DFT results

| formula | system | theory | mean surface-adsorbate S-Co bond length [Å] | mean surface-adsorbate S-Si bond length [Å] | Bader charge of the largest adsorbed moiety of a molecule, averaged over the molecules [e] | change in cell dipole moment relative to the uninhibited surface, positive with the positive end outward [e Å] |
|---|---|---|---|---|---|---|
| CoSi2(111) terminating in a Si-Co-Si sandwich layer, without adsorbates | inhibitor layer of butanethiol (bound by BuSH → C4H9S* + H*), surface cell area 1.10 nm², 0.9 molecules nm⁻² | r2SCAN+rVV10 | 2.31 | 2.18 | -0.52 | 0.49 |